First-principles data

Li4Fe4GeAs3 (space group P4mm, no. 99) was studied in r²SCAN, where its magnetization M equals 0.0 μB per atom.

Within HSE06, the cesium beryllium germanide Cs6BeGe8 (space group Fmm2, no. 42) is found to have a magnetization M of 0.0 μB per atom.

Within r²SCAN, the indium tungsten oxide In2W2O5 (space group P-1, no. 2) is found to have a magnetization M of 0.0 μB per atom.

Within r²SCAN, the indium oxide In3O5 (space group P3, no. 143) (remark: the magnetic order is undecided) is found to have a magnetization M of 0.0 μB per atom.